Calculated properties

Q: What does r2SCAN+U give for Ba2CoNbO6 (I4/mmm) (at 300 K)?
A: The κph is 5.1 W m⁻¹ K⁻¹, the lattice thermal conductivity without isotope scattering is 5.1 W m⁻¹ K⁻¹, the phonon thermal conductivity κph in grains of size 100 nm is 4.0 W m⁻¹ K⁻¹, the lattice component of thermal diffusivity is 2.0 mm²/s, the volumetric heat capacity at constant volume is 2.56 MJ/(m³ K) and the mode-heat-capacity-weighted average anharmonic linewidth as a percentage of frequency is 2.7.